the gas-phase dissociative ionization e⁻ + Nb(NH2)3 → Nb(NH2)2⁺ + NH2 + 2 e⁻ was studied in PBE0-D3(BJ)//ωB97X-D3(BJ) (remark: not checked against measurements), where its thermodynamic threshold (T = 0 K) equals 10.13 eV.
Within B2GP-PLYP-D3(BJ)//ωB97X-D3(BJ), the gas-phase dissociative electron attachment e⁻ + Mo(OEt) → Mo + OEt⁻ (remark: not checked against measurements) is found to have a thermodynamic threshold (T = 0 K) of 1.54 eV.
the gas-phase ion-pair formation e⁻ + GeCl4(PMe3) → GeCl3(PMe3)⁺ + Cl⁻ + e⁻ was studied in PBE0-D3(BJ)//ωB97X-D3(BJ) (remark: not checked against measurements), where its thermodynamic threshold (T = 0 K) equals 5.40 eV.
the gas-phase dissociative ionization e⁻ + RhCp(PF3) → Rh(PF3) + Cp⁺ + 2 e⁻ was studied in B2GP-PLYP-D3(BJ)//ωB97X-D3(BJ) (remark: not checked against measurements; a ground state's spin is unsure), where its thermodynamic threshold (T = 0 K) equals 11.33 eV.
Within ωB97M-V//ωB97X-D3(BJ), the gas-phase dissociative electron attachment e⁻ + ZrEtCl2 → ZrEtCl + Cl⁻ (remark: not checked against measurements; a ground state's spin is unsure) is found to have a thermodynamic threshold (T = 0 K) of 1.81 eV.
Within r²SCAN-D4//ωB97X-D3(BJ), the gas-phase dissociative electron attachment e⁻ + Hdmamp → (CH3)2NCH2C(CH3)2⁻ + OH (parent molecule: 1-dimethylamino-2-methyl-2-propanol) (remark: not checked against measurements) is found to have a thermodynamic threshold (T = 0 K) of 3.68 eV.
the gas-phase electron–MoFCl₃ collision process yielding the MoCl₃⁺ fragment ion, a neutral F atom and 2 free electrons was studied in B2GP-PLYP-D3(BJ)//ωB97X-D3(BJ) (remark: not checked against measurements), where its thermodynamic threshold (T = 0 K) equals 13.51 eV.
Within CCSD(T)//ωB97X-D3(BJ), the gas-phase EI fragmentation pathway CH₃CF₂CH₃ + e⁻ → CH₃CF₂CH₂ + H⁺ + 2e⁻ (parent molecule: 2,2-difluoropropane) is found to have a thermodynamic threshold (T = 0 K) of 18.05 eV.
Within ωB97M-V//ωB97X-D3(BJ), the gas-phase dissociative ionization e⁻ + InCl(NEtMe) → In(NEtMe) + Cl⁺ + 2 e⁻ (remark: not checked against measurements) is found to have a thermodynamic threshold (T = 0 K) of 15.45 eV.
Within PBE0-D3(BJ)//ωB97X-D3(BJ), the gas-phase ion-pair formation e⁻ + MoCl(CO)3 → MoCl(CO)2⁻ + CO⁺ + e⁻ (remark: not checked against measurements) is found to have a thermodynamic threshold (T = 0 K) of 13.52 eV.
the gas-phase electron–MoCl₂Br₂ collision process yielding the MoClBr₂⁺ fragment ion, a neutral Cl atom and 2 free electrons was studied in B2GP-PLYP-D3(BJ)//ωB97X-D3(BJ) (remark: not checked against measurements), where its thermodynamic threshold (T = 0 K) equals 12.14 eV.
Within CCSD(T)//ωB97X-D3(BJ), the gas-phase electron–HfCl₃Br collision process yielding the HfCl₂Br⁺ fragment ion, a neutral Cl atom and 2 free electrons (remark: not checked against measurements) is found to have a thermodynamic threshold (T = 0 K) of 12.93 eV.
Within r²SCAN-D4//ωB97X-D3(BJ), electron-impact ion-pair formation from gas-phase NClBr giving NBr⁺ and Cl⁻ (remark: not checked against measurements) is found to have a thermodynamic threshold (T = 0 K) of 9.16 eV.
the gas-phase dissociative ionization e⁻ + InMe(SiH3) → InMe + SiH3⁺ + 2 e⁻ was studied in ωB97M-V//ωB97X-D3(BJ) (remark: not checked against measurements), where its thermodynamic threshold (T = 0 K) equals 9.10 eV.
the gas-phase EI fragmentation pathway ScFCl₂ + e⁻ → ScFCl + Cl⁺ + 2e⁻ was studied in PBE0-D3(BJ)//ωB97X-D3(BJ) (remark: not checked against measurements), where its thermodynamic threshold (T = 0 K) equals 18.14 eV.
dissociative electron attachment to gas-phase WH₄ yielding H⁻ and WH₃ was studied in r²SCAN-D4//ωB97X-D3(BJ) (remark: not checked against measurements), where its thermodynamic threshold (T = 0 K) equals 2.27 eV.
the gas-phase electron-impact dissociative ionization e + YH₂(NH₂) → YH₂⁺ + NH₂ + 2e was studied in PBE0-D3(BJ)//ωB97X-D3(BJ) (remark: not checked against measurements), where its thermodynamic threshold (T = 0 K) equals 10.45 eV.
the gas-phase dissociative ionization e⁻ + SnPhCl3 → SnCl3⁺ + Ph + 2 e⁻ was studied in r²SCAN-D4//ωB97X-D3(BJ) (remark: not checked against measurements), where its thermodynamic threshold (T = 0 K) equals 11.72 eV.
Within r²SCAN-D4//ωB97X-D3(BJ), the gas-phase dissociative electron attachment e⁻ + SiH2Me2 → SiHMe2 + H⁻ (remark: not checked against measurements) is found to have a thermodynamic threshold (T = 0 K) of 3.10 eV.
Within r²SCAN-D4//ωB97X-D3(BJ), the gas-phase dissociative electron attachment e⁻ + ZnCl(hmds) → Zn(hmds)⁻ + Cl (hmds: bis(trimethylsilyl)amido) (remark: not checked against measurements) is found to have a thermodynamic threshold (T = 0 K) of 2.92 eV.
Within r²SCAN-D4//ωB97X-D3(BJ), the gas-phase dissociative electron attachment e⁻ + BH(NHMe)2 → BH(NHMe) + NHMe⁻ (remark: not checked against measurements) is found to have a thermodynamic threshold (T = 0 K) of 4.64 eV.
Within B2GP-PLYP-D3(BJ)//ωB97X-D3(BJ), electron-impact ion-pair formation from gas-phase AsH₂I giving AsHI⁺ and H⁻ (remark: not checked against measurements) is found to have a thermodynamic threshold (T = 0 K) of 10.75 eV.
Within ωB97M-V//ωB97X-D3(BJ), the gas-phase dissociative ionization e⁻ + HfCl3(NMe2) → HfCl3⁺ + NMe2 + 2 e⁻ (remark: not checked against measurements) is found to have a thermodynamic threshold (T = 0 K) of 11.99 eV.
the gas-phase ion-pair formation e⁻ + MoOCl(OMe) → MoO(OMe)⁺ + Cl⁻ + e⁻ was studied in B2GP-PLYP-D3(BJ)//ωB97X-D3(BJ) (remark: not checked against measurements), where its thermodynamic threshold (T = 0 K) equals 8.41 eV.